DFT results

Compound  System  Theory  Remark  Optical (-1 → -2) transition level above the o-Hf₀.₅Zr₀.₅O₂ VBM [eV]  Relaxation energy after the vertical transition from charge -1 to -2 [eV]  Optical (-2 → -1) transition level above the o-Hf₀.₅Zr₀.₅O₂ VBM [eV]  Relaxation energy after the vertical transition from charge -2 to -1 [eV]  Offset ΔQ of the potential energy minima in the configuration coordinate diagram, -1/-2 [amu^½ Å]
O_i near the o-Hf₀.₅Zr₀.₅O₂(100)/a-SiO₂ interface  1.0 Å into the amorphous SiO2 from interface 2, bonded to 1 O at charge +2, bonded to 1 Hf + 1 Si at charge -2  DFT-HSE06  one site in one model; a metastable level; includes a wider rearrangement of the stack; the defect moves or rebonds away from this site; its depth differs with its charge; this method missed its lab check  3.20  1.67  0.15  1.37  3.2